Relaxed structures from a DFT study of Cu on Ag's site at the 1/2⟨110⟩ edge dislocation in Ag (Fm-3m)

They can include metastable forms and reference structures, such as a clean host or a free molecule. Learned potentials proposed many of the starting structures, and made any amorphous part.

The defect in the dipole's cell (Ag743Cu), relaxed in PBEsol with the first 504 atoms held:
744
Lattice="44.7243 0 0 0.0742 28.0606 2.4825 0 0 9.93" pbc="T T T"
Ag 2.851 1.278 0.74
Ag 17.828 1.309 0.727
Ag 5.831 1.37 0.713
Ag 8.823 1.406 0.7
Ag 11.834 1.407 0.698
Ag 14.84 1.382 0.706
Ag 21.371 8.113 0.733
Ag 35.686 0.871 0.828
Ag 38.652 0.923 0.821
Ag 41.619 1.02 0.801
Ag 44.594 1.149 0.772
Ag 20.813 1.187 0.76
Ag 2.205 8.219 0.763
Ag 18.615 8.267 0.823
Ag 4.942 8.344 0.886
Ag 15.89 8.344 0.969
Ag 7.666 8.354 1.034
Ag 10.408 8.318 1.119
Ag 13.159 8.323 1.093
Ag 7.291 3.689 1.427
Ag 10.323 3.689 1.405
Ag 13.361 3.683 1.412
Ag 16.388 3.652 1.448
Ag 22.384 3.413 1.539
Ag 1.283 3.509 1.516
Ag 19.396 3.549 1.497
Ag 4.277 3.631 1.471
Ag 34.165 10.188 1.512
Ag 36.99 10.206 1.524
Ag 39.812 10.262 1.542
Ag 28.304 3.215 1.581
Ag 31.247 3.175 1.585
Ag 34.188 3.17 1.587
Ag 37.128 3.201 1.586
Ag 25.353 3.294 1.567
Ag 40.073 3.27 1.574
Ag 43.03 3.377 1.551
Ag 42.62 10.367 1.566
Ag 0.684 10.513 1.605
Ag 20.121 10.562 1.635
Ag 39.712 17.345 1.584
Ag 3.462 10.659 1.667
Ag 6.243 10.733 1.748
Ag 17.342 10.686 1.708
Ag 42.49 17.479 1.653
Ag 0.55 17.631 1.697
Ag 3.353 17.748 1.724
Ag 6.171 17.817 1.743
Ag 14.646 17.824 1.748
Ag 9.02 10.729 1.817
Ag 11.79 10.718 1.832
Ag 14.562 10.723 1.789
Ag 8.997 17.844 1.758
Ag 11.822 17.844 1.761
Ag 8.808 5.973 2.09
Ag 11.844 5.965 2.076
Ag 14.892 5.957 2.115
Ag 17.975 5.896 2.209
Ag 5.738 5.956 2.161
Ag 41.464 5.625 2.344
Ag 23.972 5.651 2.331
Ag 44.409 5.737 2.311
Ag 21.005 5.773 2.288
Ag 2.676 5.865 2.253
Ag 29.819 5.511 2.363
Ag 32.726 5.492 2.366
Ag 35.631 5.503 2.367
Ag 38.542 5.545 2.361
Ag 26.904 5.562 2.354
Ag 38.371 12.588 2.378
Ag 41.173 12.672 2.41
Ag 43.964 12.809 2.443
Ag 7.437 27.154 2.445
Ag 10.408 27.176 2.444
Ag 13.383 27.163 2.445
Ag 2.026 12.96 2.481
Ag 4.818 13.067 2.527
Ag 40.976 19.775 2.482
Ag 40.269 26.726 2.541
Ag 43.249 26.849 2.509
Ag 1.503 26.981 2.479
Ag 4.472 27.089 2.455
Ag 16.354 27.112 2.452
Ag 7.614 13.105 2.576
Ag 10.404 13.104 2.605
Ag 13.193 13.098 2.594
Ag 15.985 13.076 2.55
Ag 43.745 19.926 2.555
Ag 1.839 20.052 2.575
Ag 4.688 20.14 2.578
Ag 7.549 20.188 2.581
Ag 10.413 20.203 2.584
Ag 13.275 20.193 2.583
Ag 37.287 26.649 2.564
Ag 1.36 1.215 3.238
Ag 4.34 1.331 3.207
Ag 19.32 1.252 3.226
Ag 7.325 1.394 3.187
Ag 10.328 1.41 3.181
Ag 13.339 1.399 3.183
Ag 16.335 1.353 3.197
Ag 31.307 7.837 3.17
Ag 34.17 7.833 3.171
Ag 25.595 7.933 3.179
Ag 28.447 7.867 3.174
Ag 37.033 7.854 3.174
Ag 39.893 7.911 3.177
Ag 22.768 8.042 3.195
Ag 42.737 8.008 3.181
Ag 0.821 8.142 3.21
Ag 39.749 14.986 3.238
Ag 34.2 0.86 3.31
Ag 37.169 0.891 3.308
Ag 40.134 0.966 3.295
Ag 43.105 1.082 3.269
Ag 19.987 8.192 3.252
Ag 3.578 8.291 3.299
Ag 42.539 15.107 3.282
Ag 0.601 15.26 3.319
Ag 17.251 8.322 3.375
Ag 6.304 8.363 3.445
Ag 3.395 15.386 3.351
Ag 6.198 15.457 3.383
Ag 9.004 15.478 3.409
Ag 11.808 15.476 3.415
Ag 14.612 15.46 3.395
Ag 0.195 22.325 3.434
Ag 3.134 22.431 3.405
Ag 6.052 22.502 3.391
Ag 8.961 22.537 3.387
Ag 11.866 22.54 3.388
Ag 14.774 22.515 3.392
Ag 14.527 8.338 3.522
Ag 41.941 22.197 3.485
Ag 9.034 8.334 3.572
Ag 11.785 8.315 3.603
Ag 38.895 22.092 3.571
Ag 5.781 3.67 3.93
Ag 8.806 3.692 3.894
Ag 11.843 3.686 3.887
Ag 14.876 3.675 3.91
Ag 23.871 3.349 4.037
Ag 41.549 3.32 4.047
Ag 44.516 3.442 4.017
Ag 20.892 3.481 4.002
Ag 2.778 3.575 3.977
Ag 17.894 3.609 3.955
Ag 35.578 10.193 3.999
Ag 38.402 10.228 4.015
Ag 41.218 10.309 4.035
Ag 26.83 3.249 4.058
Ag 29.776 3.19 4.066
Ag 32.718 3.168 4.068
Ag 35.658 3.181 4.069
Ag 38.599 3.23 4.064
Ag 44.016 10.436 4.065
Ag 2.073 10.59 4.115
Ag 41.101 17.405 4.104
Ag 18.733 10.634 4.151
Ag 4.852 10.708 4.189
Ag 15.952 10.715 4.233
Ag 43.88 17.557 4.16
Ag 1.949 17.695 4.195
Ag 4.76 17.789 4.216
Ag 7.584 17.835 4.234
Ag 10.41 17.846 4.244
Ag 13.234 17.837 4.239
Ag 43.327 24.556 4.23
Ag 1.575 24.684 4.197
Ag 4.529 24.784 4.176
Ag 7.472 24.844 4.168
Ag 16.298 24.805 4.175
Ag 10.412 24.866 4.168
Ag 13.353 24.854 4.169
Ag 7.633 10.738 4.27
Ag 10.406 10.721 4.314
Ag 13.175 10.72 4.3
Ag 40.337 24.427 4.273
Ag 16.433 5.937 4.64
Ag 7.278 5.972 4.6
Ag 10.327 5.968 4.559
Ag 13.363 5.963 4.571
Ag 19.499 5.839 4.736
Ag 4.199 5.92 4.693
Ag 28.363 5.532 4.842
Ag 31.273 5.498 4.847
Ag 34.178 5.494 4.849
Ag 37.086 5.52 4.848
Ag 25.441 5.602 4.827
Ag 40.001 5.581 4.837
Ag 22.495 5.708 4.795
Ag 42.932 5.678 4.812
Ag 1.173 5.801 4.769
Ag 36.968 12.568 4.845
Ag 39.773 12.623 4.877
Ag 42.57 12.736 4.909
Ag 0.633 12.886 4.944
Ag 39.609 19.711 4.902
Ag 2.988 27.04 4.948
Ag 5.954 27.127 4.931
Ag 14.869 27.143 4.93
Ag 17.839 27.069 4.942
Ag 8.922 27.17 4.926
Ag 11.896 27.174 4.927
Ag 3.421 13.022 4.986
Ag 17.383 13.045 5.007
Ag 6.216 13.094 5.035
Ag 42.354 19.851 5.01
Ag 38.779 26.68 5.037
Ag 41.759 26.784 5.008
Ag 44.739 26.916 4.976
Ag 9.01 13.107 5.078
Ag 11.798 13.101 5.087
Ag 14.588 13.092 5.058
Ag 0.425 19.994 5.052
Ag 3.261 20.101 5.06
Ag 6.118 20.168 5.062
Ag 8.981 20.199 5.065
Ag 11.844 20.201 5.067
Ag 14.705 20.178 5.064
Ag 44.594 1.149 5.736
Ag 20.813 1.187 5.725
Ag 2.851 1.278 5.705
Ag 17.828 1.309 5.692
Ag 5.831 1.37 5.678
Ag 8.823 1.406 5.665
Ag 11.834 1.407 5.663
Ag 14.84 1.382 5.671
Ag 29.877 7.848 5.654
Ag 32.739 7.832 5.652
Ag 35.602 7.84 5.655
Ag 27.019 7.895 5.659
Ag 38.464 7.878 5.658
Ag 24.177 7.982 5.667
Ag 41.318 7.954 5.66
Ag 21.371 8.113 5.698
Ag 44.147 8.07 5.673
Ag 2.206 8.219 5.728
Ag 38.352 14.95 5.695
Ag 41.145 15.039 5.744
Ag 35.686 0.87 5.793
Ag 38.651 0.923 5.786
Ag 41.619 1.02 5.766
Ag 18.615 8.267 5.788
Ag 43.932 15.184 5.784
Ag 1.997 15.329 5.818
Ag 4.796 15.429 5.849
Ag 4.942 8.344 5.851
Ag 15.89 8.344 5.934
Ag 16.013 15.44 5.86
Ag 7.601 15.472 5.88
Ag 10.407 15.479 5.898
Ag 13.21 15.471 5.89
Ag 43.437 22.262 5.939
Ag 1.668 22.382 5.9
Ag 4.594 22.471 5.879
Ag 7.507 22.523 5.871
Ag 10.414 22.542 5.87
Ag 13.32 22.531 5.872
Ag 7.666 8.354 5.999
Ag 40.428 22.137 6.005
Ag 10.408 8.318 6.084
Ag 13.159 8.323 6.058
Ag 4.277 3.631 6.436
Ag 7.291 3.689 6.392
Ag 10.324 3.689 6.37
Ag 13.361 3.683 6.378
Ag 16.388 3.652 6.413
Ag 28.304 3.215 6.546
Ag 25.353 3.294 6.532
Ag 40.073 3.27 6.54
Ag 22.384 3.413 6.504
Ag 43.03 3.377 6.516
Ag 1.283 3.509 6.481
Ag 19.396 3.549 6.462
Ag 34.165 10.188 6.477
Ag 36.99 10.206 6.489
Ag 39.812 10.262 6.507
Ag 42.62 10.367 6.531
Ag 39.712 17.345 6.549
Ag 31.247 3.175 6.55
Ag 34.188 3.17 6.552
Ag 37.128 3.201 6.55
Ag 0.684 10.512 6.57
Ag 20.121 10.562 6.6
Ag 3.462 10.659 6.632
Ag 42.49 17.479 6.618
Ag 8.942 24.859 6.65
Ag 6.243 10.733 6.713
Ag 17.343 10.687 6.673
Ag 0.55 17.631 6.662
Ag 3.353 17.748 6.689
Ag 6.171 17.817 6.708
Ag 8.997 17.844 6.723
Ag 11.822 17.844 6.725
Ag 14.646 17.824 6.713
Ag 41.834 24.489 6.733
Ag 0.092 24.622 6.695
Ag 3.054 24.738 6.667
Ag 6.001 24.819 6.653
Ag 14.825 24.834 6.654
Ag 11.883 24.864 6.651
Ag 9.02 10.73 6.781
Ag 11.79 10.718 6.797
Ag 14.563 10.723 6.754
Ag 38.835 24.379 6.779
Ag 11.843 5.965 7.041
Ag 5.738 5.956 7.126
Ag 8.807 5.973 7.055
Ag 14.893 5.957 7.08
Ag 2.676 5.865 7.218
Ag 17.974 5.896 7.174
Ag 29.819 5.511 7.328
Ag 32.726 5.492 7.331
Ag 35.631 5.503 7.332
Ag 38.542 5.546 7.326
Ag 26.904 5.562 7.319
Ag 41.464 5.625 7.309
Ag 23.972 5.651 7.296
Ag 44.409 5.737 7.276
Ag 21.005 5.773 7.252
Ag 38.371 12.589 7.343
Ag 41.173 12.673 7.375
Ag 43.964 12.809 7.408
Ag 2.026 12.96 7.446
Ag 40.976 19.775 7.447
Ag 1.503 26.981 7.444
Ag 4.472 27.089 7.42
Ag 16.354 27.112 7.416
Ag 7.437 27.154 7.41
Ag 10.408 27.176 7.409
Ag 13.383 27.163 7.411
Ag 4.818 13.067 7.492
Ag 7.614 13.105 7.541
Ag 15.985 13.076 7.515
Ag 43.745 19.926 7.52
Ag 1.839 20.052 7.54
Ag 4.688 20.14 7.543
Ag 7.549 20.188 7.546
Ag 10.413 20.203 7.549
Ag 13.275 20.193 7.548
Ag 37.287 26.649 7.529
Ag 40.269 26.726 7.506
Ag 43.249 26.849 7.474
Ag 10.404 13.104 7.57
Ag 13.192 13.098 7.559
Ag 10.327 1.41 8.146
Ag 13.339 1.398 8.148
Ag 31.307 7.837 8.135
Ag 34.17 7.833 8.136
Ag 25.595 7.933 8.144
Ag 28.447 7.867 8.139
Ag 37.033 7.854 8.139
Ag 39.893 7.911 8.141
Ag 42.737 8.008 8.146
Ag 43.105 1.082 8.234
Ag 1.36 1.215 8.203
Ag 4.34 1.331 8.172
Ag 19.32 1.252 8.191
Ag 7.325 1.394 8.152
Ag 16.335 1.353 8.162
Ag 22.768 8.043 8.16
Ag 0.821 8.142 8.175
Ag 19.987 8.192 8.217
Ag 39.749 14.986 8.203
Ag 42.539 15.107 8.247
Ag 34.2 0.86 8.275
Ag 37.169 0.891 8.273
Ag 40.134 0.966 8.26
Ag 3.578 8.291 8.264
Ag 17.251 8.322 8.34
Ag 0.601 15.26 8.284
Ag 3.395 15.386 8.316
Ag 6.198 15.457 8.348
Ag 6.304 8.363 8.41
Ag 9.004 15.478 8.374
Ag 11.808 15.476 8.38
Ag 14.612 15.46 8.36
Ag 41.941 22.198 8.45
Ag 0.196 22.325 8.399
Ag 3.134 22.43 8.37
Ag 6.052 22.502 8.356
Ag 8.961 22.537 8.352
Ag 11.866 22.54 8.353
Ag 14.774 22.515 8.357
Ag 9.034 8.333 8.537
Ag 14.527 8.338 8.487
Ag 38.895 22.092 8.536
Ag 11.785 8.315 8.568
Ag 2.778 3.575 8.942
Ag 17.894 3.609 8.92
Ag 5.782 3.67 8.895
Ag 8.805 3.692 8.86
Ag 11.843 3.686 8.852
Ag 14.877 3.675 8.874
Ag 26.83 3.249 9.023
Ag 29.776 3.19 9.031
Ag 32.718 3.168 9.033
Ag 35.658 3.181 9.034
Ag 38.599 3.23 9.029
Ag 23.871 3.349 9.002
Ag 41.55 3.319 9.012
Ag 44.516 3.442 8.982
Ag 20.893 3.481 8.967
Ag 35.578 10.193 8.964
Ag 38.402 10.228 8.98
Ag 41.218 10.309 9
Ag 44.016 10.436 9.03
Ag 2.073 10.59 9.08
Ag 18.732 10.634 9.116
Ag 41.101 17.405 9.068
Ag 43.88 17.557 9.124
Ag 4.529 24.783 9.141
Ag 7.472 24.844 9.133
Ag 16.298 24.805 9.14
Ag 10.413 24.866 9.133
Ag 13.353 24.854 9.134
Ag 4.852 10.708 9.154
Ag 7.633 10.737 9.235
Ag 15.952 10.715 9.198
Ag 1.949 17.695 9.159
Ag 4.761 17.789 9.18
Ag 7.584 17.835 9.198
Ag 10.41 17.847 9.208
Ag 13.234 17.837 9.203
Ag 40.337 24.427 9.238
Ag 43.327 24.556 9.195
Ag 1.575 24.684 9.162
Ag 10.405 10.721 9.279
Ag 13.175 10.721 9.265
Ag 10.328 5.968 9.524
Ag 13.363 5.963 9.535
Ag 16.434 5.937 9.606
Ag 7.278 5.973 9.566
Ag 1.173 5.801 9.734
Ag 19.5 5.839 9.701
Ag 4.199 5.92 9.658
Ag 28.363 5.532 9.807
Ag 31.273 5.498 9.812
Ag 34.178 5.494 9.814
Ag 37.086 5.52 9.813
Ag 25.441 5.602 9.792
Ag 40.001 5.581 9.802
Ag 22.495 5.708 9.76
Ag 42.932 5.678 9.777
Ag 36.968 12.568 9.81
Ag 39.773 12.623 9.842
Ag 42.57 12.736 9.874
Ag 0.633 12.886 9.909
Ag 39.609 19.711 9.866
Ag 44.739 26.916 9.94
Ag 2.988 27.04 9.912
Ag 5.954 27.127 9.895
Ag 14.869 27.143 9.894
Ag 17.839 27.069 9.906
Ag 8.921 27.17 9.89
Ag 11.896 27.174 9.892
Ag 3.421 13.022 9.951
Ag 17.383 13.045 9.972
Ag 6.216 13.094 10
Ag 9.01 13.106 10.043
Ag 14.588 13.092 10.023
Ag 42.354 19.851 9.974
Ag 0.425 19.994 10.016
Ag 3.261 20.101 10.024
Ag 6.118 20.168 10.026
Ag 8.981 20.199 10.029
Ag 11.844 20.201 10.031
Ag 14.705 20.178 10.028
Ag 38.779 26.68 10.001
Ag 41.759 26.784 9.972
Ag 11.798 13.101 10.052
Ag 29.877 7.848 10.619
Ag 32.739 7.832 10.617
Ag 35.602 7.84 10.62
Ag 27.019 7.895 10.624
Ag 38.464 7.878 10.623
Ag 24.177 7.982 10.632
Ag 41.318 7.954 10.625
Ag 44.147 8.07 10.638
Ag 38.352 14.95 10.66
Ag 41.145 15.039 10.708
Ag 43.932 15.184 10.748
Ag 1.997 15.329 10.782
Ag 4.796 15.429 10.813
Ag 16.014 15.439 10.824
Ag 7.601 15.472 10.844
Ag 4.595 22.471 10.843
Ag 7.507 22.523 10.835
Ag 10.414 22.542 10.834
Ag 13.32 22.531 10.836
Ag 10.406 15.479 10.862
Ag 13.21 15.471 10.854
Ag 43.437 22.262 10.903
Ag 1.668 22.382 10.864
Ag 40.428 22.137 10.969
Ag 3.054 24.739 11.631
Ag 6.002 24.819 11.617
Ag 14.825 24.834 11.618
Ag 8.943 24.859 11.614
Ag 11.883 24.864 11.615
Ag 38.835 24.379 11.743
Ag 41.834 24.489 11.697
Ag 0.092 24.622 11.659
Ag 26.769 0.939 0.817
Ag 29.735 0.877 0.826
Ag 32.709 0.856 0.825
Ag 23.798 1.048 0.792
Ag 28.517 10.224 1.528
Ag 31.339 10.195 1.513
Ag 25.703 10.291 1.553
Ag 22.904 10.409 1.585
Ag 25.847 17.404 1.593
Ag 23.069 17.529 1.66
Ag 20.279 17.669 1.702
Ag 17.469 17.769 1.728
Ag 32.742 19.723 2.141
Ag 29.954 19.723 2.195
Ag 35.506 19.691 2.203
Ag 32.761 12.558 2.337
Ag 35.565 12.559 2.349
Cu 27.308 19.641 2.344
Ag 38.241 19.675 2.344
Ag 27.155 12.617 2.385
Ag 29.957 12.575 2.351
Ag 24.357 12.712 2.421
Ag 21.567 12.855 2.458
Ag 18.78 12.997 2.5
Ag 24.661 19.821 2.495
Ag 25.297 26.742 2.533
Ag 22.307 26.885 2.5
Ag 19.326 27.015 2.47
Ag 21.842 19.964 2.559
Ag 18.999 20.08 2.575
Ag 16.14 20.155 2.579
Ag 31.267 26.623 2.568
Ag 34.285 26.624 2.571
Ag 28.273 26.653 2.561
Ag 31.373 14.939 3.15
Ag 34.161 14.93 3.151
Ag 36.953 14.933 3.187
Ag 25.789 15.024 3.241
Ag 28.581 14.961 3.187
Ag 28.251 0.903 3.306
Ag 31.221 0.862 3.308
Ag 25.283 0.99 3.288
Ag 22.308 1.115 3.258
Ag 22.998 15.147 3.288
Ag 20.212 15.299 3.327
Ag 17.416 15.407 3.361
Ag 20.632 22.355 3.426
Ag 17.694 22.453 3.402
Ag 26.674 22.017 3.53
Ag 23.607 22.222 3.473
Ag 29.753 22.086 3.656
Ag 32.78 22.071 3.676
Ag 35.818 22.06 3.651
Ag 30 17.318 3.945
Ag 32.768 17.319 3.916
Ag 35.54 17.301 3.948
Ag 29.928 10.206 4.001
Ag 32.752 10.189 3.992
Ag 24.301 10.343 4.049
Ag 27.108 10.251 4.021
Ag 38.32 17.31 4.024
Ag 27.223 17.356 4.006
Ag 21.511 10.483 4.09
Ag 24.441 17.434 4.108
Ag 21.667 17.597 4.165
Ag 18.872 17.724 4.198
Ag 16.058 17.802 4.221
Ag 22.229 24.586 4.219
Ag 19.253 24.714 4.19
Ag 28.212 24.346 4.31
Ag 34.299 24.344 4.345
Ag 25.237 24.423 4.253
Ag 31.261 24.354 4.346
Ag 37.328 24.351 4.318
Ag 31.378 19.723 4.628
Ag 34.138 19.711 4.64
Ag 28.628 19.71 4.68
Ag 28.556 12.589 4.848
Ag 31.359 12.562 4.823
Ag 34.163 12.555 4.822
Ag 36.88 19.673 4.751
Ag 25.754 12.655 4.884
Ag 22.96 12.776 4.922
Ag 25.945 19.713 4.909
Ag 20.174 12.931 4.961
Ag 23.21 19.885 5.019
Ag 29.764 26.634 5.05
Ag 26.781 26.692 5.032
Ag 23.807 26.806 4.994
Ag 20.817 26.951 4.965
Ag 20.41 20.026 5.052
Ag 17.567 20.122 5.06
Ag 32.781 26.626 5.054
Ag 35.79 26.632 5.051
Ag 29.979 14.941 5.648
Ag 32.767 14.933 5.628
Ag 35.557 14.928 5.648
Ag 27.185 14.979 5.693
Ag 24.391 15.07 5.749
Ag 26.768 0.941 5.783
Ag 29.736 0.878 5.791
Ag 32.711 0.857 5.791
Ag 23.795 1.052 5.758
Ag 21.607 15.227 5.792
Ag 18.815 15.361 5.827
Ag 22.113 22.295 5.928
Ag 19.159 22.41 5.894
Ag 16.232 22.488 5.877
Ag 25.13 22.152 5.986
Ag 28.2 22.076 6.096
Ag 37.353 22.066 6.1
Ag 31.265 22.073 6.157
Ag 34.296 22.064 6.153
Ag 28.611 17.321 6.45
Ag 31.386 17.317 6.404
Ag 34.155 17.31 6.407
Ag 28.517 10.222 6.492
Ag 31.34 10.193 6.477
Ag 25.702 10.29 6.517
Ag 36.93 17.296 6.465
Ag 25.833 17.368 6.55
Ag 22.903 10.407 6.55
Ag 23.06 17.52 6.626
Ag 20.274 17.667 6.667
Ag 17.467 17.769 6.694
Ag 23.728 24.515 6.715
Ag 20.739 24.656 6.685
Ag 17.774 24.764 6.663
Ag 29.737 24.347 6.816
Ag 32.781 24.348 6.832
Ag 35.816 24.342 6.818
Ag 26.72 24.394 6.776
Ag 30.015 19.706 7.135
Ag 32.765 19.72 7.104
Ag 35.515 19.691 7.169
Ag 27.154 12.612 7.348
Ag 29.957 12.569 7.316
Ag 32.761 12.556 7.302
Ag 35.565 12.558 7.314
Ag 27.305 19.694 7.31
Ag 38.244 19.675 7.31
Ag 24.356 12.707 7.387
Ag 21.569 12.856 7.424
Ag 19.328 27.014 7.434
Ag 18.781 12.998 7.466
Ag 24.591 19.809 7.476
Ag 21.817 19.964 7.527
Ag 18.992 20.08 7.541
Ag 16.138 20.155 7.545
Ag 31.272 26.627 7.535
Ag 34.288 26.625 7.537
Ag 28.273 26.658 7.529
Ag 25.291 26.752 7.5
Ag 22.311 26.882 7.461
Ag 28.581 14.95 8.149
Ag 31.373 14.933 8.116
Ag 34.16 14.929 8.116
Ag 22.305 1.118 8.225
Ag 36.953 14.933 8.153
Ag 25.787 15.013 8.207
Ag 28.253 0.902 8.271
Ag 31.222 0.862 8.273
Ag 25.285 0.99 8.255
Ag 23.002 15.152 8.256
Ag 20.214 15.302 8.293
Ag 17.417 15.408 8.326
Ag 23.602 22.234 8.433
Ag 20.628 22.359 8.391
Ag 17.692 22.454 8.367
Ag 26.643 22.108 8.526
Ag 29.725 22.059 8.623
Ag 32.778 22.067 8.641
Ag 35.818 22.06 8.618
Ag 29.999 17.307 8.903
Ag 32.768 17.316 8.882
Ag 35.54 17.301 8.914
Ag 29.927 10.206 8.967
Ag 32.751 10.19 8.958
Ag 24.301 10.343 9.016
Ag 27.108 10.251 8.987
Ag 27.223 17.328 8.983
Ag 38.32 17.31 8.99
Ag 21.511 10.485 9.055
Ag 24.454 17.449 9.079
Ag 21.674 17.601 9.132
Ag 18.875 17.726 9.164
Ag 16.059 17.802 9.187
Ag 25.216 24.457 9.229
Ag 22.226 24.593 9.182
Ag 19.253 24.716 9.155
Ag 28.224 24.347 9.287
Ag 31.255 24.342 9.307
Ag 34.298 24.343 9.311
Ag 37.328 24.351 9.283
Ag 31.388 19.716 9.596
Ag 34.141 19.71 9.608
Ag 28.664 19.665 9.711
Ag 36.881 19.673 9.718
Ag 28.555 12.591 9.814
Ag 31.358 12.565 9.789
Ag 34.162 12.557 9.788
Ag 25.755 12.657 9.852
Ag 22.963 12.782 9.888
Ag 20.175 12.933 9.926
Ag 25.987 19.749 9.931
Ag 20.816 26.953 9.93
Ag 23.225 19.895 9.991
Ag 20.416 20.028 10.021
Ag 17.569 20.123 10.026
Ag 29.769 26.633 10.014
Ag 32.779 26.623 10.018
Ag 35.79 26.631 10.017
Ag 26.784 26.693 9.999
Ag 23.799 26.817 9.965
Ag 32.763 14.938 10.594
Ag 35.555 14.929 10.613
Ag 29.973 14.952 10.615
Ag 27.185 14.986 10.665
Ag 24.397 15.086 10.717
Ag 21.61 15.231 10.757
Ag 18.817 15.362 10.791
Ag 16.232 22.488 10.843
Ag 22.107 22.301 10.892
Ag 19.157 22.411 10.859
Ag 25.101 22.178 10.952
Ag 28.168 22.003 11.083
Ag 31.258 22.064 11.115
Ag 34.292 22.063 11.119
Ag 37.352 22.067 11.065
Ag 28.597 17.349 11.435
Ag 31.372 17.33 11.371
Ag 34.147 17.313 11.373
Ag 36.927 17.297 11.43
Ag 17.773 24.765 11.628
Ag 26.728 24.372 11.738
Ag 23.716 24.524 11.69
Ag 20.735 24.658 11.651
Ag 29.726 24.331 11.772
Ag 32.774 24.344 11.794
Ag 35.814 24.342 11.782
